SiO2 (space group R-3)
functional: DFT (r2SCAN)
G: 16 GPa
elastic modulus: 39 GPa
measured: SiO2 (amorphous, fused quartz): shear modulus = 31 GPa (293 K); SiO2 (amorphous, fused silica): Young's modulus = 72 GPa (298 K)

Co5Ni10O16 (space group #166)
functional: r²SCANh
theoretical band-gap energy: 2.49 eV

Mo3Ge2Si4 (space group #129)
functional: DFT (r2SCAN)
G: 145 GPa
elastic modulus: 347 GPa

Bi2PdRhBa (space group #11)
functional: r²SCAN+rVV10
G: 24 GPa
elastic modulus: 66 GPa